Calculated properties

According to r2SCAN meta-GGA, Zr₄B₂TeSe in P6̄m2 has a calculated band gap of 0.00 eV.

According to HSE06 hybrid DFT, Nb4WC2N3 in P-6m2 has a calculated band gap of 0.00 eV.

In the lab, unstrained AuAl2 (Fm-3m) shows a band gap of 0 eV (a metal, no gap). According to r2SCAN meta-GGA, purple plague (AuAl₂) ((001) plane strained biaxially by -1.2%) has a calculated band gap of 0.00 eV.

According to HSE06+D3(BJ), In₃GaTeSe₂S in Cm has a calculated band gap of 1.07 eV.

At the M08-HX level, In₂SrCl₂Br₂ in C2/m shows a calculated band gap of 5.12 eV.

At the DFT-LDA level, LaAgOS in P4/nmm shows a calculated band gap of 1.33 eV.

According to r2SCAN+rVV10, Mo₆PtCu in Pm3̄ has a calculated band gap of 0.00 eV.

According to HSE06 hybrid DFT, TiFe₂Pb in Fm3̄m has a calculated band gap of 1.30 eV.

According to HSE06 hybrid DFT, TiCoAgCu in P4mm (at 8 GPa) has a calculated band gap of 0.00 eV.

At the HSE06 hybrid DFT level, AgNiP in F-43m (on the lattice of CuNiP) shows a calculated band gap of 0.00 eV.

According to r2SCAN0, CdBe₂S₂Se in Imm2 has a calculated band gap of 3.59 eV.

In experiments on As2Te3 (monoclinic, C2/m), the band gap is 1.0 eV (0 K). At the DFT-LDA level, β-As2Te3 in R-3m shows a calculated band gap of 0.00 eV.

According to optB86b-vdW, Cd₂Ge₂AsP₃ in C2 has a calculated band gap of 0.48 eV.

According to DD-RSH-CAM, K₂PbGeBr₆ in R3 (at 6 GPa) has a calculated band gap of 3.82 eV.

At the rev-vdW-DF2 level, Zn₅S₄Te in R3m (at 4.5 GPa) shows a calculated band gap of 0.22 eV.

At the DFT (PBEsol) level, Sr₂CdBi₂ in Cmc2₁ (remark: doubtful: the gap is so narrow that the bands may be crossed or inverted) shows a calculated band gap of 0.05 eV.